We ran r2SCAN+rVV10 on Bi3Co (space group R32, No. 155) and found that its density is 9.91 g/cm3, its energy above the convex hull of competing phases is 121 meV atom⁻¹, its atomization energy per atom is 3.04 eV atom⁻¹ and its N(EF) is 0.44 per eV per atom.